First-principles data

| crystal | space group | functional | result |
|---|---|---|---|
| FeRh5Ir6 | Immm | r2SCAN meta-GGA | DOS at EF with SOC 1.03 per eV per atom; E_coh (SOC) 5.82 eV/atom |
| NbSbZr | #139 | r2SCAN meta-GGA | DOS at EF with SOC 0.57 per eV per atom |